Simulation summary

We ran HSE06 on AlSiCN (No. 156) (temperature: 300) and found that its κ_L along c at 300 K (HSE06, phonon BTE) is 240.40 W/mK.
When FrPbAt3 (No. 167) is calculated with r²SCAN+rVV10, the heat of formation is -0.9 eV/atom.
When AgI (No. 154) is calculated with r²SCAN+D4, the magnetization M is 0.0 μB per atom.
We ran r2SCAN on FeB2 (P6/mmm) and found that its heat of formation is 0.0 eV/atom.
When MoAs2Te2 (No. 194) is calculated with r²SCAN+rVV10, the cell volume per atom is 26 A^3/atom.
We ran HSE06+D3 on PF3 (No. 186) and found that its heat of formation is -2.4 eV/atom.
We ran r2SCAN on BiMgSbTeO8 (No. 5) and found that its cell volume per atom is 12 A^3/atom.
We ran r²SCAN+rVV10 on TmAgTe2 (No. 164) and found that its cell volume per atom is 28 A^3/atom.